We ran PBE on CdZnS2 (R3m) and found that its cell parameter a is 4.013 Å, its lattice constant c is 19.87 Å, its theoretical density is 4.348 g/cm3 and its average distance from each atom to its closest neighbor is 2.411 Å. When Cd3Zn5S5Se3 (Cm) (+1.6% uniaxial strain along [010]) is calculated with PBE, the cell parameter a is 27.38 Å, the b-axis length is 4.087 Å, the lattice constant c is 6.997 Å, the theoretical density is 4.649 g/cm3, the average distance from each atom to its closest neighbor is 2.432 Å and the distance from cadmium to the closest atom in its first coordination shell is 2.546 Å.